DFT results

With r2SCAN, we obtain for tetragonal MgNiSi in P4/nmm a Re εr at 633 nm wavelength of -2.6 and an imaginary permittivity ε″ at 633 nm of 7.8.

Calculations on tetragonal Nb6MoZn in I4/mmm with r2SCAN yield a Re εr at 633 nm wavelength of -17 and an imaginary permittivity ε″ at 633 nm of 34.

Calculations on monoclinic La2RhZn2 in C2/m with r2SCAN yield a Re εr at 633 nm wavelength of -6.5 and an imaginary permittivity ε″ at 633 nm of 15.

With r2SCAN, we obtain for tetragonal TaNb2Au in P4mm a Re εr at 633 nm wavelength of -4.9 and an imaginary permittivity ε″ at 633 nm of 22.

Calculations on Ta15Ru in Pm-3m with r2SCAN yield a Re εr at 633 nm wavelength of -2.2 and an imaginary permittivity ε″ at 633 nm of 14.

With r2SCAN, we obtain for tetragonal Ti2NiPdCu2Ga2 in P-4m2 a Re εr at 633 nm wavelength of 4.2 and an imaginary permittivity ε″ at 633 nm of 14.

Calculations on tetragonal CaRuIrSi2 in I-4m2 with r2SCAN yield a Re εr at 633 nm wavelength of 3.6 and an imaginary permittivity ε″ at 633 nm of 18.

With r2SCAN+rVV10, we obtain for orthorhombic SrAgCl4 in Pmmn a Re εr at 633 nm wavelength of 0.99 and an imaginary permittivity ε″ at 633 nm of 1.8.

With r2SCAN, we obtain for cubic Mg4Rh7P6 in Im-3m a Re εr at 633 nm wavelength of 9.9 and an imaginary permittivity ε″ at 633 nm of 31.

With r2SCAN+rVV10, we obtain for monoclinic Y4Bi2TeSe in P2/m a Re εr at 633 nm wavelength of 6.7 and an imaginary permittivity ε″ at 633 nm of 6.7.

Calculations on La3Al in Pm-3m with r2SCAN yield a Re εr at 633 nm wavelength of -16 and an imaginary permittivity ε″ at 633 nm of 31.

Calculations on hexagonal RhZn2Al6 in P-62m with r2SCAN yield a Re εr at 633 nm wavelength of -5.0 and an imaginary permittivity ε″ at 633 nm of 40.

With r2SCAN+rVV10, we obtain for monoclinic Ag4SbTe4 in C2/m a Re εr at 633 nm wavelength of 13 and an imaginary permittivity ε″ at 633 nm of 15.

With r2SCAN, we obtain for orthorhombic NiPd2As2 in Ibam a Re εr at 633 nm wavelength of -4.3 and an imaginary permittivity ε″ at 633 nm of 24.

With r2SCAN, we obtain for monoclinic Ni2ZnB in C2/m a Re εr at 633 nm wavelength of -0.16 and an imaginary permittivity ε″ at 633 nm of 16.

Calculations on orthorhombic RhPtZn6 in Fmmm with r2SCAN yield a Re εr at 633 nm wavelength of -13 and an imaginary permittivity ε″ at 633 nm of 14.

With r2SCAN, we obtain for Ba2AgO2Cl2 in I4/mmm a Re εr at 633 nm wavelength of 3.5 and an imaginary permittivity ε″ at 633 nm of 0.86.

Calculations on Pt4Zn5Ga2 in P2/m with r2SCAN yield a Re εr at 633 nm wavelength of -7.5 and an imaginary permittivity ε″ at 633 nm of 10.

Calculations on hexagonal Zr6IrSe2 in P-62m with r2SCAN yield a Re εr at 633 nm wavelength of -2.6 and an imaginary permittivity ε″ at 633 nm of 27.

With r2SCAN, we obtain for tetragonal Pd4Pt5Al4 in I4/m a Re εr at 633 nm wavelength of -7.1 and an imaginary permittivity ε″ at 633 nm of 21.

Calculations on cubic ScMgPtGa in F-43m with r2SCAN yield a Re εr at 633 nm wavelength of -4.0 and an imaginary permittivity ε″ at 633 nm of 8.3.

With r2SCAN, we obtain for rhombohedral Ca2Au15In2 in R-3m a Re εr at 633 nm wavelength of -10 and an imaginary permittivity ε″ at 633 nm of 12.

Calculations on tetragonal Ta2NbAu in P4/mmm with r2SCAN yield a Re εr at 633 nm wavelength of -4.7 and an imaginary permittivity ε″ at 633 nm of 23.

Calculations on tetragonal Mg5Pd4Pt in P4/mmm with r2SCAN yield a Re εr at 633 nm wavelength of -9.6 and an imaginary permittivity ε″ at 633 nm of 9.9.